cubic CdZn3Se4 in P-43m, (100) facet by the study of adsorption in HSE06 (starting from r2SCAN's structures) → adsorption energy of CO by HSE06 -0.08 eV
tetragonal Ga2GeTe in I-42d by DFT-HSE06 → theoretical least direct gap 0.96 eV, density 5.27 g/cm³, energy above competing phases -18 meV/atom
B1 HfN, (100) facet by DFT-r2SCAN → adsorption energy of F by r2SCAN -2.873 eV
monoclinic LiPdAg3 in C2/c by r2SCAN+rVV10 → bulk modulus 101 GPa
orthorhombic CaRuO4 in Cmcm by DFT-r2SCAN → density 4.44 g/cm³, energy above competing phases 109 meV/atom, cohesive energy 4.99 eV/atom, states at Fermi level 0.47 per eV per atom
monoclinic La2GaN3 in C2/c, (010) facet by r2SCAN+rVV10 → surface energy 1.29 J/m2
half-Heusler HfNiSn by RPA on RPBE's orbitals, for r2SCAN's lowest face → surface energy by the RPA 2.17 J/m²
monoclinic Cd2ZnTe3 in Cc by DFT-r2SCAN → density 5.68 g/cm³, energy above competing phases 5 meV/atom, cohesive energy 2.30 eV/atom
Bi3AlSi6O18 in P3 by r2SCANh → energy of formation -2.55 eV/atom
monoclinic Ag3PTe4 in P21, NM calculation by r2SCAN+rVV10 → volume 28.9 Å³/atom
TiGeO3 in R-3, (0001) surface by HSE06, as a correction to r2SCAN+rVV10 → ionisation energy by HSE06 5.68 eV, electron affinity by HSE06 3.65 eV
rhombohedral Li4Hf3S8 in R-3m, (0001) facet by r2SCAN+rVV10 → semilocal electron affinity 3.02 eV, semilocal ionisation energy 4.59 eV